Task: estimate the DFT-r2SCAN result for V_Si[0] (site 1 of 4) in Sn2Si4C5Ge in P3m1 (36-atom cell).
Answer: density of states N(E) averaged over approximately E_F ± 0.4 eV 0.045 states/eV per atom

Task: estimate the DFT-PBE result for Pd_Cu (next to 4 Cu and 8 Ni) in Ni4MnCu3 in I4/mmm (8.33% Pd) (remark: doubtful).
Answer: density of states N(E) averaged over approximately E_F ± 0.4 eV 0.912 states/eV per atom and spin polarization ratio near the Fermi energy -22.28 %

Task: estimate the PBE+D3(BJ) result for a neutral Ta vacancy in TaWS2Se2 in P3m1 (24-atom cell).
Answer: density of states N(E) averaged over approximately E_F ± 0.4 eV 0.251 states/eV per atom

Q: What does DFT-PBE give for BaSrTiNbO6 in F-43m?
A: The density of states N(E) averaged over approximately E_F ± 0.4 eV is 0.208 states/eV per atom.

Q: What does PBE+D3(BJ) give for In2TeSe in P4/mmm?
A: The density of states N(E) averaged over approximately E_F ± 0.4 eV is 0.392 states/eV per atom and the ΔH_mix relative to InTe (Fm-3m) and InSe (Fm-3m) is 24.76 meV/atom.

Task: estimate the DFT-PBEsol result for Sn4Ge3C in P-43m.
Answer: density of states N(E) averaged over approximately E_F ± 0.4 eV 0.163 states/eV per atom and ΔH_mix relative to SnC (F-43m) and SnGe (F-43m) 146.6 meV/atom

Q: What does AM05 give for a neutral Mg vacancy (site 4 of 7) in Mg14MoGa in Amm2 (32-atom cell)?
A: The density of states N(E) averaged over approximately E_F ± 0.4 eV is 0.550 states/eV per atom.

Task: estimate the rVV10 result for Ta_Mo[0] (site 1 of 2) in TaWMo2S8 in Pmm2 (24-atom cell).
Answer: density of states N(E) averaged over approximately E_F ± 0.4 eV 0.319 states/eV per atom